DFT results

## monoclinic CoCrRhSe4 (Cm, No. 8), moments aligned in the same direction
DFT (r2SCAN) results
max. atomic spin moment ms: 2.857 μ_B